First-principles data

At the r2SCAN level, an isolated sheet of monoclinic Bi2Sb4Se6Te3 (space group C2/m) (layer number N = 1) shows an ionization potential of 5.6 eV.